| Crystal | System | Functional | Remark | Result |
|---|---|---|---|---|
| β-Si3N4(0001) with 6.0 NH2 and 6.0 NH per nm² | surface N atom (bonded to H and Si, and to V of the adsorbate; donating an H bond to N; level with the adsorbate-free surface's top heavy atom) beside the adsorbed product of the step N-H* + VOCl3 → N-VOCl2* + HCl, coverage 0.67 per nm² | HSE06 ΔSCF on r2SCAN+rVV10 geometries | its lab check passed, but had no case like this; the product may have lower forms; less sure, as electrons probably drifted into a level that the hole pulls down | N 1s binding energy (referenced to the vacuum level of the adsorbate-free surface, calibrated to one measured line) 401.77 eV; binding energy offset of the nitrogen 1s photoemission peak from the substrate's own peak 1.33 eV |
| fluorinated monoclinic HfO2(-111), with 18.3 F per nm² | N atom (bonded to 2 C and Hf; one of 2 alike) of intact adsorbed HfCp(NMe2)3, coverage 0.76 per nm² | r2SCAN ΔSCF on r2SCAN+rVV10 geometries | its lab check passed, but had no case like this; the surface is metastable, as it has a lower form; a bond of the surface opens | N 1s binding energy (referenced to the vacuum level of the adsorbate-free surface, calibrated to one measured line) 404.19 eV |
| α-cristobalite SiO₂ (101) with silanol number α_OH = 4.9 nm⁻² (single silanols) | N atom (in C12H31GaN3; bonded to H, 2 C and Ga; donating an H bond to O) of reacted Ga(NEt2)3 (turned into C12H31GaN3 (with H from the slab, on O)), coverage 0.61 per nm² | r2SCAN ΔSCF on r2SCAN+rVV10 geometries | its lab check passed, but had no case like this; other products may be lower | N 1s binding energy (referenced to the vacuum level of the adsorbate-free surface, calibrated to one measured line) 405.84 eV |
| pristine copper (111) substrate | N atom (in a molecule with no bond to the surface; bonded to H and 2 C) of intact adsorbed pyrrole, coverage 1.14 per nm² | r2SCAN ΔSCF on r2SCAN+rVV10 geometries | its lab check passed, but had no case like this; a charge-transfer final state, so the main line may lie higher | N 1s core-level binding energy relative to E_F (calibrated against one experimental peak) 400.51 eV |
| pristine tungsten (110) substrate | N atom (bonded to 2 H and C, and to W of the surface) of intact adsorbed BuNH2, coverage 0.88 per nm² | PBEsol ΔSCF on r2SCAN+rVV10 geometries | its lab check passed, but had no case like this | N 1s core-level binding energy relative to E_F (calibrated against one experimental peak) 400.02 eV |
| θ-TaN(0001), with a full layer of NH in the places of the next N | N atom (in C6H18HfN3; bonded to 2 C and Hf; accepting an H bond from N; one of 3 alike) of the adsorbed product of the step N-H* + Hf(NMe2)4 → N-Hf(NMe2)3* + HNMe2, coverage 1.12 per nm² | PBEsol ΔSCF on r2SCAN+rVV10 geometries | its lab check passed, but had no case like this; an idealized termination; the program warned about the relaxation's electronic state; the slab is probably too thin, so it may be 0.4 eV off; the product may have lower forms | N 1s core-level binding energy relative to E_F (calibrated against one experimental peak) 397.73 eV; binding energy offset of the nitrogen 1s photoemission peak from the substrate's own peak -0.50 eV |
| OH-terminated m-ZrO₂(1̄11) (4.5 bridging OH nm⁻²) | N atom (bonded to 2 C, and to Zr of the surface) of intact adsorbed imidazole, coverage 0.75 per nm² | PBEsol ΔSCF on r2SCAN+rVV10 geometries | its lab check passed, but had no case like this | N 1s binding energy (referenced to the vacuum level of the adsorbate-free surface, calibrated to one measured line) 404.42 eV |
| bare AlN(101̄0) surface | surface N atom (bonded to 3 Al, and to Cl of the adsorbate; level with the adsorbate-free surface's top heavy atom) beside reacted Cl2 (split into Cl (on Al) and Cl (on N)), coverage 1.08 per nm² | HSE06 ΔSCF on r2SCAN+rVV10 geometries | its lab check passed, but had no case like this; other products may be lower; less sure, as electrons probably drifted into a level that the hole pulls down | N 1s binding energy (referenced to the vacuum level of the adsorbate-free surface, calibrated to one measured line) 403.56 eV; binding energy offset of the nitrogen 1s photoemission peak from the substrate's own peak 2.44 eV |
| amorphous InGaZnO4 with 6.9 OH per nm² | N atom (bonded to 2 C and Ga) of intact adsorbed Ga(NMe2)3, coverage 0.86 per nm² | r2SCAN ΔSCF on r2SCAN+rVV10 geometries | its lab check passed, but had no case like this; one small patch, and a learned potential made the glass; the surface is metastable, as it has a lower form; a bond of the surface opens | N 1s binding energy (referenced to the vacuum level of the adsorbate-free surface, calibrated to one measured line) 402.74 eV |
| TiN(111) with NH adsorbed at 100% of the lattice positions that the next N atoms would occupy | surface N atom (bonded to 3 Ti, and to Ti of the adsorbate; 0.2 Å above the adsorbate-free surface's top heavy atom) beside the adsorbed product of the step N-Ti(C5H5)(NMe2)2* + NH3 → N-Ti(C5H5)(NH2)(NMe2)* + HNMe2 (earlier: TiCp(NMe2)3 binds at N-H and loses NMe2 as HNMe2), coverage 1.08 per nm² | PBEsol ΔSCF on r2SCAN+rVV10 geometries | its lab check passed, but had no case like this; an idealized termination; the product may have lower forms | N 1s core-level binding energy relative to E_F (calibrated against one experimental peak) 396.38 eV; binding energy offset of the nitrogen 1s photoemission peak from the substrate's own peak -1.05 eV |